DFT results

Compound & Space group & Theory & Result \\
\hline
H$_2$Si & P2$_1$/m & r²SCAN+rVV10 & conduction-band density-of-states effective mass 1.5 m_e; effective density of states at the conduction band edge at 300 K 4.5e+19 per cm³; energy offset of the second conduction band from the first 0.02 eV; m$_h$* 1.2 m_e; m$_{dh}$* 2.5 m_e; effective DOS N$_v$ (T = 300 K) 9.7e+19 per cm³ \\
LaNi$_5$P$_3$ & Cmcm & r²SCAN & interband contribution to ε$_2$ at 3 eV 9.8; interband contribution to ε$_2$ at 5 eV 7.6 \\
La3Cu2AmO8 & P4mm & r²SCAN & DOS(E$_F$) (with SOC) 0.22 per eV per atom \\
CsLiMgPo$_2$ & I$\bar{4}$m2 & r²SCAN+rVV10 & valence-band hole effective mass within the ab plane 2.0 m_e; m*$_h$,∥c 0.62 m_e \\
Sr2Sc2Ge2O & I4/mmm & r²SCAN & interband contribution to ε$_2$ at 0.5 eV 13; interband contribution to ε$_2$ at 0.75 eV 15; interband contribution to ε$_2$ at 1 eV 13; interband contribution to ε$_2$ at 1.25 eV 12; interband contribution to ε$_2$ at 1.5 eV 12; interband contribution to ε$_2$ at 2 eV 10 \\
C$_2$GaMgV$_4$ & P$\bar{6}$m2 & r²SCAN & plasma energy 2.70 eV; RMS Fermi velocity 2.61 ×10⁵ m/s; bulk resistivity × electron mean free path 20.0 ×10⁻¹⁶ Ω m²; lowest Drude plasma frequency 1.35 eV; maximum plasma energy ħω_p 3.17 eV; resistivity–mean free path product along the best axis 15.0 ×10⁻¹⁶ Ω m² \\
cristobalite-like GeSe$_2$ & I$\bar{4}$2d & r²SCAN+rVV10 & per-atom electron population of the occupied Ge(4s) states 1.3; DOS-weighted average of E − E$_{VBM}$ over occupied Ge 4s states -9.53 eV; per-atom electron population of the occupied Ge(4p) states 2.3; per-atom electron population of the occupied Se(4p) states 4.3; DOS-weighted average of E − E$_{VBM}$ over occupied Se 4p states -2.29 eV \\
AuBa$_2$Bi$_3$Pd$_4$ & P$\bar{4}$m2 & r²SCAN+rVV10 & formation enthalpy -0.65 eV per atom \\